At the DFT-r2SCAN level, CuFeCr4Se4S4 (F-43m) shows a Cu RMS displacement per axis at 0 K of 0.052 Å, a Fe RMS displacement per axis at 0 K of 0.043 Å, a Cr RMS displacement per axis at 0 K of 0.042 Å, a Se RMS displacement per axis at 0 K of 0.040 Å and a S RMS displacement per axis at 0 K of 0.048 Å. At the r2SCAN+rVV10 level, Ba₄SbAsO (I4mm, #107) shows a Ba RMS displacement per axis at 0 K of 0.045 Å, a Sb RMS displacement per axis at 0 K of 0.043 Å, an As RMS displacement per axis at 0 K of 0.049 Å and an O RMS displacement per axis at 0 K of 0.065 Å. According to DFT-r2SCAN, Al₁₆Co₇Hf₆ (Fm3̄m, #225) has a Hf RMS displacement per axis at 0 K of 0.031 Å, a Co RMS displacement per axis at 0 K of 0.040 Å and an Al RMS displacement per axis at 0 K of 0.047 Å. At the r2SCAN+rVV10 level, SnSr₃N (Pm3̄m, #221) shows a Sr RMS displacement per axis at 0 K of 0.046 Å, a Sn RMS displacement per axis at 0 K of 0.045 Å and a N RMS displacement per axis at 0 K of 0.065 Å. According to DFT-r2SCAN, TcRb₂F₆ (P3̄m1, #164) has a Rb RMS displacement per axis at 0 K of 0.052 Å, a Tc RMS displacement per axis at 0 K of 0.039 Å and a F RMS displacement per axis at 0 K of 0.071 Å. According to DFT-r2SCAN, LaAu2O4 (C2/c) has a La RMS displacement per axis at 0 K of 0.034 Å, an Au RMS displacement per axis at 0 K of 0.030 Å and an O RMS displacement per axis at 0 K of 0.057 Å. At the DFT-r2SCAN level, Rh₂BaGe₄S₆ (Pbca, #61) shows a Ba RMS displacement per axis at 0 K of 0.041 Å, a Rh RMS displacement per axis at 0 K of 0.031 Å, a Ge RMS displacement per axis at 0 K of 0.039 Å and a S RMS displacement per axis at 0 K of 0.049 Å. At the DFT-r2SCAN level, ZrY₆O₁₂ (R3̄, #148) shows an Y RMS displacement per axis at 0 K of 0.035 Å, a Zr RMS displacement per axis at 0 K of 0.033 Å and an O RMS displacement per axis at 0 K of 0.056 Å. According to DFT-r2SCAN, AgGeF₅ (C2/c, #15) has an Ag RMS displacement per axis at 0 K of 0.049 Å, a Ge RMS displacement per axis at 0 K of 0.041 Å and a F RMS displacement per axis at 0 K of 0.068 Å. According to r2SCAN+rVV10, spinel CdY₂S₄ (Fd3̄m, #227) has an Y RMS displacement per axis at 0 K of 0.042 Å, a Cd RMS displacement per axis at 0 K of 0.043 Å and a S RMS displacement per axis at 0 K of 0.052 Å. At the DFT-r2SCAN level, Sc4TiN4 (I4/m) shows a Sc RMS displacement per axis at 0 K of 0.038 Å, a Ti RMS displacement per axis at 0 K of 0.040 Å and a N RMS displacement per axis at 0 K of 0.052 Å. At the r2SCAN+U level, Sr2MnWO6 (P21/c) shows a Sr RMS displacement per axis at 0 K of 0.042 Å, a Mn RMS displacement per axis at 0 K of 0.042 Å, a W RMS displacement per axis at 0 K of 0.027 Å and an O RMS displacement per axis at 0 K of 0.060 Å.